Simulation summary

| Crystal | Space group | System | Method | Remark | Result |
|---|---|---|---|---|---|
| amorphous In-Ga-Zn oxide (In:Ga:Zn = 10:1:1) | - | O atom (bonded to 2 In and 1 Ga; 3.24 Å from the defect) at an O vacancy (charge +2; the missing O was bonded to 2 In and 1 Zn; nearest metals Zn at 1.9 Å, In at 2.2 Å, In at 2.3 Å, In at 3.2 Å and In at 3.5 Å) | r²SCAN | such values missed their lab check; a learned potential made the glass | NQCC C_Q for ¹⁷O 4.86 MHz; quadrupole asymmetry parameter η 0.89 |
| wet-etch step in which aqueous HF2⁻ and NH4⁺ together break the Ge-Si bond of the SiGe model GeH2(OH)-SiH3 | - | 3 further explicit waters, etchant at 1 mol/L, its parts already together, direct path with no adduct | r2SCAN-D4/SMD//B3LYP-D4 | this method missed its lab check | ΔG of the reactant complex vs. separated reactants (25 °C) 18.0 kJ mol⁻¹; free-energy barrier from the separated reactants for Ge–F bond formation and Ge–Si bond cleavage with hydrogen transfer at 25 °C 142.8 kJ mol⁻¹; Gibbs energy ΔG of the post-reactive complex relative to the reactants at infinite separation (25 °C) -12.7 kJ mol⁻¹ |
| tungsten silicide | I4/mmm | He bound to the Si vacancy, He next to 9 Si and 5 W | r2SCAN+rVV10 on rescaled r2SCAN geometries | not checked against measurements | interstitial He–vacancy binding energy without zero-point correction (positive = attractive) 3.85 eV; energy released when the vacancy captures an interstitial He atom (positive if exothermic, with r²SCAN zero-point correction) 3.90 eV |
| hafnium(IV) silicate | I41/amd | N substitutional on O, net spin 1 μB at charge +2 and 0 μB at charge +1, in a metastable form at charge +1 | r²SCAN | one charge is never the lowest (negative U); the same atoms are lower as another defect; from an extrapolated curve; such barriers missed their lab check, and real ones can be far lower | classical hole capture barrier at charge +1 from the configuration coordinate diagram 0.05 eV; Eb (Marcus), hole capture, q = +1 0.06 eV |
| a Ga vacancy near the interface of Al2SiO5 on GaN(0001) | - | 0.8 Å into the GaN from interface 1, the Ga face, (0001), of GaN against Al2SiO5, at a site bonded to 3 N + 1 O | HISS | one site in one model; a metastable level in HSE06; the defect moves or rebonds away from this site; includes a wider rearrangement of the stack; not converged with the cell's size; a broken-symmetry spin state; the same calculation in HSE06 missed its lab check | E(+3/0) − EV, with EV of GaN 1.57 eV |
| bulk NiO crystal | Fm-3m | etch reaction NiO(s) + 2 Htfac(g) → Ni(tfac)2(g) + H2O(g) (tfac = trifluoroacetylacetonate) | rev-vdW-DF2//r2SCAN+rVV10 | only r2SCAN+rVV10 has a lab check's verdict; another spin state is close in energy | overall reaction energy per atom removed -0.42 eV |
| Σ5 (310)[001] symmetric tilt grain boundary in CsCl-type NiAl | - | pulled along its normal at 0 K with the lateral lattice held, 112-site bicrystal 5.7 Å across at its narrowest with boundaries 13 Å apart, 450 eV cutoff | r²SCAN | - | mean lateral stress at maximum σn, tensile stresses positive 15.2 GPa; shear stress on the boundary plane at the peak normal stress 0.0 GPa |
| α-tin(II) oxide | - | H interstitial complexed with a Na substitutional on Sn, charge 0 | r²SCAN | - | net atomic charge from Bader analysis for one O atom 1.3 Å from the center of the defect -1.31 e; net atomic charge from Bader analysis for one O atom 2.3 Å from the center of the defect -1.32 e; net atomic charge from Bader analysis for one Sn atom 2.9 Å from the center of the defect 1.32 e; net atomic charge from Bader analysis for one O atom 2.9 Å from the center of the defect -1.32 e; net atomic charge from Bader analysis for one Sn atom 3.2 Å from the center of the defect 1.33 e; net atomic charge from Bader analysis for one O atom 3.2 Å from the center of the defect -1.33 e |
| bilayer of GaSe-type GaInTe2 (Te-In-Ga-Te from the bottom) on GaSe-type GaInTe2 (Te-Ga-In-Te from the bottom) sliding from AbbA BccB to AbbA CaaC stacking | - | sites lettered from the bottom, anions in capitals | DFT-LDA | not checked against measurements; the LDA lacks long-range dispersion | interlayer binding energy 10.62 meV/Å^2 |
| reaction Cu(P(CH3)3)(Cp)* → Cu(Cp)* + P(CH3)3* on Al-terminated θ-CuAl2(001) precovered with 6.6 CH3 per nm² | - | 1.83 nm² cell | harmonic transition-state theory on RPBE//rev-vdW-DF2 | the surface itself rearranges; the layer rearranges into a higher form than its reference, and a lower one may exist; may be too fast, as any rise to the separated fragments isn't counted; the reactant is unbound in this method, so this means little | log10 k_fwd (s⁻¹) at 200 °C -14.7; log10 k_fwd (s⁻¹) at 300 °C -10.1; log10 k_fwd (s⁻¹) at 400 °C -6.9 |
| Al,H-codoped t-Hf0.5Zr0.5O2 (P42/nmc) with 3.12% Al on the cation sublattice and 1.56% H on the anion sublattice | - | stress-free, one quasi-random Zr16Hf15AlO63H cell | DFT-LDA | not checked against measurements; the cell is held, and may deform if free | ε∞ (mean) 5.39 |
| zirconium(IV) oxide | Pca21 | Co interstitial | r2SCAN with HSE06 band edges | a lower state may be missing; a further charge may be stable | lowest stable charge state q -3 e |
| LiF(100) facet | - | ligand transfer F* + CH3COOH → CH3COO* + HF, which hands CH3COO to a top Li atom (originally bonded to 5 F), 1.18 nm² cell | r2SCAN+rVV10 | the ligand ends on another atom | d(O-Li) in the product for the intended bond 3.90 angstrom |
| interstitial W in a-SiCN:H with 21 at.% H | - | mean over cells' lowest sites | r²SCAN | not checked against measurements; the glass is a bond-switching model; the guest binds to a flaw of the glass in some cells; inside a band | ε(3+/4+) − Ev -0.83 eV |
| non-crystalline In-Ga oxide of metal composition In:Ga = 2:1 | - | Ga atom (bonded to 5 O; 3.78 Å from the defect) at interstitial H (charge -1; as H on metal; nearest metals In at 1.8 Å, In at 1.9 Å, In at 2.9 Å, In at 3.0 Å and Ga at 3.7 Å) | HSE06 on r2SCAN geometries | such values missed their lab check; a learned potential made the glass; usually not the lowest form at this charge | ⁷¹Ga quadrupole coupling C_Q (eQV_zz/h) -19.2 MHz |
| Br atom transfer from adsorbed SiBr2I2 to the Si-terminated Mo5Si3(110) surface, leaving SiBrI2* | - | - | RPBE//rev-vdW-DF2 | not checked against measurements | energy change of the surface reaction, each species adsorbed on its own -0.21 eV |
| anatase (titanium(IV) oxide) | - | N substitutional on O, net spin 0 μB at charge +5 and 1 μB at charge +4 | DD-r2SCAN | it has rearranged away from the named sites; one charge is never the lowest (negative U); the host also self-traps holes; such barriers missed their lab check, and real ones can be far lower | classical hole capture barrier at charge +4 from the configuration coordinate diagram 0.10 eV; Eb (Marcus), hole capture, q = +4 0.09 eV |
| gaseous RhCl(PF3)2 | - | 10 Pa in 100 Pa of N2 | unimolecular rate theory on ωB97M(2)//PBE0-D3(BJ) | the same calculation in ωB97M-V missed its lab check on main-group rates; faster routes may be missing | upper-limit log10 k_tot (k_tot in s⁻¹), single-step unimolecular dissociation, all channels, 100 °C -12.8; upper-limit log10 k_tot (k_tot in s⁻¹), single-step unimolecular dissociation, all channels, 200 °C -5.8; upper-limit log10 k_tot (k_tot in s⁻¹), single-step unimolecular dissociation, all channels, 300 °C -1.3; upper-limit log10 k_tot (k_tot in s⁻¹), single-step unimolecular dissociation, all channels, 400 °C 1.9 |
| Cl/Ge(001)-(2×1) (fully covered apart from the reacting sites) | - | band of the Ge-H stretch of GeH bonded to three Ge (one mode per cell) at the reacting site after the step SiH4(g) → SiH3* + H* (at the two atoms of one dimer (bare Ge and bare Ge)), 2.6 nm² cell | GGA-PBEsol | the product may have lower forms | harmonic frequency 2036 1/cm |
| gas-phase dissociative ionization e⁻ + Hf(NMe2)3(SMe) → Hf(NMe2)2(SMe)⁺ + NMe2 + 2 e⁻ | - | - | B2GP-PLYP-D3(BJ)//ωB97X-D3(BJ) | not checked against measurements | thermodynamic threshold energy at 0 K 9.80 eV |
| the reaction HCOOH* → HCO* + OH* on Ru(0001) precovered with 1.3 (Cp) per nm² | - | 1.59 nm² cell | r2SCAN+rVV10//rev-vdW-DF2 | not checked against measurements; an adsorbed state may be short-lived | energy change of the surface reaction, each species adsorbed on its own -0.63 eV |
| OH-terminated α-cristobalite SiO2(101) with 4.9 OH nm⁻² as single silanols | - | reaction O-H* + InMe2(dmp) → O-InMe(dmp)* + CH4 (first ligand exchange; dmp = 3-dimethylaminopropyl), 1.63 nm² cell | RPBE//r2SCAN+rVV10 | not checked against measurements | pre-reaction adsorption energy (negative = energetically favorable) 0.21 eV; final-state energy with the by-product desorbed, referenced to the isolated reactants -1.11 eV; E(separated products) − E(separated reactants) at the best site found -1.02 eV; energy of the adsorbed products relative to the separated reactants, prior to desorption -0.50 eV |
| clean monoclinic HfO2(001) surface | - | C atom (in C4F4; bonded to F and C, and to O of the surface) of reacted hexafluorobutadiene (split into C4F4 (on Hf and O) and 2 × F (on Hf)), coverage 0.95 per nm² | r2SCAN ΔSCF on r2SCAN+rVV10 geometries | not checked against measurements; the surface is metastable, as it has a lower form; other products may be lower | C 1s BE shift due to initial-state effects (ref. C bound to 2 F and C in C4F6 vapour) 1.27 eV |
| Mo(CO)6 on unpassivated AlN(10-10) | - | coverage 1.08 per nm², intact | HSE06-D3//r2SCAN+rVV10 | not checked against measurements; a bond of the surface opens | energy of adsorption, negative when adsorption is favorable -4.01 eV |